Computed values

formula, case, method, shortest Ni-Al distance [Å], shortest Ni-Ru distance [Å], shortest Ni-Ni distance [Å], Bader charge of the Ni solute [e], "expansion normal to the boundary, relative to the clean one [Å]"
Σ5 (310)[001] symmetric tilt GB in CsCl-type RuAl with Ni on Al sites, solute concentration per unit boundary area: 3.55 nm⁻², r2SCAN, 2.34, 2.52, 2.98, -0.42, -0.10